Simulation summary

Formula  Symmetry  Functional  Bulk modulus [GPa]
tetragonal Fe₄Os  I4/mmm, No. 139  r2SCAN  201
triclinic TeSe  P1, No. 1  r2SCAN+rVV10  23
rhombohedral Zn₃RuSe₈  R-3, No. 148  r2SCAN  81
orthorhombic Ti₄MnN₂  Cmcm, No. 63  r2SCAN  174
monoclinic MgGaAlSnAs₄  Pc, No. 7  r2SCAN+rVV10  65
antiperovskite Er₃InC  Pm-3m, No. 221  r2SCAN  89
Nb6Mn6BeSi3As2  P321  r2SCAN  158
triclinic Ag₄Cu₅O₁₀  P-1, No. 2  r2SCAN  66
YMgNi4  F-43m  r2SCAN  134
monoclinic NaSrAuHgAs₂  P2₁/m, No. 11  r2SCAN+rVV10  44
orthorhombic Cu₃SnO₅  P2₁2₁2₁, No. 19  r2SCAN+U  151
trigonal Ca₉Sn₃O  P-3m1, No. 164  r2SCAN  40